DFT results

Within transition-state theory on ωB97M-V//r2SCAN+rVV10, the reaction O-[C4H12NSi]* + AlMe3 → O-AlMe2* + [C4H12NSi]Me (AlMe3 = trimethylaluminium) at a full inhibitor layer of bis(dimethylamino)dimethylsilane (bound by SiMe2(NMe2)2 + H* → SiC4H12N* + C2H7N; 1.8 per nm²) on a-Al2O3 (7.2 OH/nm²) (supercell area 1.11 nm², p_gas = 10 Pa) (remark: not checked against measurements; from a constrained structure, not a true saddle; one patch of a glass that a learned potential made; the slab has a lower form; with estimated vibrations) is found to have a log10 of the surface reaction rate constant relative to the adsorbed state, k in s⁻¹, T = 250 °C of -5.1.
The reaction MoCp2H2 → MoH(C5H5)2* + H* (MoCp2H2 = bis(cyclopentadienyl)dihydridomolybdenum) at a full inhibitor layer of acetylacetone (enol) (bound by Hacac → C5H7O2* + ½ H2; 3.3 per nm²) on clean (110) surface of molybdenum (supercell area 1.54 nm², p_gas = 10 Pa) was studied in transition-state theory on optB88-vdW//r2SCAN+rVV10 (remark: not checked against measurements; a structure isn't fully relaxed; from a constrained structure, not a true saddle; the top may be a constrained point on the way into the layer; with estimated vibrations), where its log10 of the surface reaction rate constant relative to the adsorbed state, k in s⁻¹, T = 250 °C equals -43.2.
The reaction O-H* + Ru(tmm)(CO)3 → O-Ru(CO)3(tmm·H)* (Ru(tmm)(CO)3 = tricarbonyl(trimethylenemethane)ruthenium) at a full inhibitor layer of aniline (bound by aniline + OH* → C6H6N* + H2O; 3.8 per nm²), less one molecule per cell, on disordered RuO2 adlayer on Ru(0001) with surface OH coverage of 3.8 per nm² (model of native RuOx on Ru) (supercell area 1.57 nm², p_gas = 10 Pa) was studied in transition-state theory on optB88-vdW//r2SCAN+rVV10 (remark: not checked against measurements; its electronic state is in doubt; one patch of a glass that a learned potential made; with estimated vibrations), where its log10 of the surface reaction rate constant relative to the adsorbed state, k in s⁻¹, T = 250 °C equals -1.1.
Within transition-state theory on ωB97M-V//r2SCAN+rVV10, the reaction O-[C3H9Si]* + Hf(NMe2)4 → O-Hf(NMe2)3* + [C3H9Si]NMe2 (Hf(NMe2)4 = tetrakis(dimethylamido)hafnium) at a full inhibitor layer of (dimethylamino)trimethylsilane (bound by SiMe3(NMe2) + H* → SiC3H9* + C2H7N; 2.0 per nm²) on β-Si3N4(0001) slab carrying 6.0 OH and 6.0 NH surface groups per nm² (supercell area 1.50 nm², p_gas = 10 Pa) (remark: not checked against measurements; from a constrained structure, not a true saddle; the slab has a lower form; with estimated vibrations) is found to have a log10 of the surface reaction rate constant relative to the adsorbed state, k in s⁻¹, T = 250 °C of -8.3.
The reaction Hf(NEtMe)4 → C12H31HfN4* + H* (by C-H scission; Hf(NEtMe)4 = tetrakis(ethylmethylamido)hafnium) at a full inhibitor layer of acetylacetone (enol) (bound by Hacac → C5H7O2* + ½ H2; 2.5 per nm²) on clean (0001) surface of ruthenium (supercell area 1.57 nm², p_gas = 10 Pa) was studied in transition-state theory on optB88-vdW//r2SCAN+rVV10 (remark: not checked against measurements; an unconfirmed saddle; the inhibitors move aside, over an unknown barrier; with estimated vibrations), where its log10 of the surface reaction rate constant relative to the adsorbed state, k in s⁻¹, T = 250 °C equals -5.5.
The reaction Hf(NMe2)4 → Hf(NMe2)3* + NMe2* (Hf(NMe2)4 = tetrakis(dimethylamido)hafnium) at a full inhibitor layer of pyrrole (bound by pyrrole → C4H4N* + ½ H2; 4.0 per nm²) on clean (111) surface of copper (supercell area 1.48 nm², p_gas = 10 Pa) was studied in transition-state theory on rev-vdW-DF2//r2SCAN+rVV10 (remark: not checked against measurements; the inhibitors move aside, over an unknown barrier; with estimated vibrations), where its log10 of the surface reaction rate constant relative to the adsorbed state, k in s⁻¹, T = 250 °C equals 0.3.
Within transition-state theory on optB88-vdW//r2SCAN+rVV10, the reaction aniline → NHPh* + H* (by N-H scission, on the surface's metal atoms) on bare tetragonal W2N(001), of the β-Mo2N type (supercell area 1.46 nm², p_gas = 10 Pa) (remark: r2SCAN+rVV10 missed its lab check on sticking probabilities; its electronic state is in doubt; the slab has a lower form; with estimated vibrations) is found to have a log10 of the surface reaction rate constant relative to the adsorbed state, k in s⁻¹, T = 250 °C of 3.9.
The reaction O-[C5H13O2Si]* + Hf(NMe2)4 → O-Hf(NMe2)3* + [C5H13O2Si]NMe2 (Hf(NMe2)4 = tetrakis(dimethylamido)hafnium) at a full inhibitor layer of trimethoxy(propyl)silane (bound by Si(nPr)(OMe)3 + H* → SiC5H13O2* + CH4O; 1.6 per nm²) on a-Ta2O5 (4.7 OH/nm²) (supercell area 1.27 nm², p_gas = 10 Pa) was studied in transition-state theory on optB88-vdW//r2SCAN+rVV10 (remark: not checked against measurements; an unconfirmed saddle; one patch of a glass that a learned potential made; the slab has a lower form; with estimated vibrations), where its log10 of the surface reaction rate constant relative to the adsorbed state, k in s⁻¹, T = 250 °C equals -11.1.